Computed values

- SnSe3 (P21/m), (100) surface, 11.2 Å film: HSE06 hybrid DFT electron affinity 4.4 eV
- TiSnTaSe6 (P3m1), I substituting for Se (site 6 of 6), 1 in 24: r2SCAN+D3(BJ) lattice constant a 3.658 Å, lattice constant c 18.60 Å, mean distance from the doped site to its 3 nearest neighbours 2.964 Å, change in volume per atom 2.367 %
- NaBGeO4 (I-4), (100) surface, 9.6 Å film: r2SCAN meta-GGA calculated smallest direct gap 2.620 eV
- BiInS2 (C2/m): r2SCAN meta-GGA shortest distance between two atoms 2.596 Å